solid Co(C14H24N2)(C5H5) (C14H24N2 has SMILES C(C=NC1CCCCC1)=NC1CCCCC1), 2 formula units per primitive cell of the P-1 molecular crystal by rev-vdW-DF2 → mean Co-N bond length 1.858 Å, mean Co-C bond length 2.056 Å, shortest intermolecular C-H contact 2.61 Å, shortest intermolecular H-H contact 2.11 Å, shortest intermolecular C-C contact 3.54 Å, shortest intermolecular Co-C contact 3.90 Å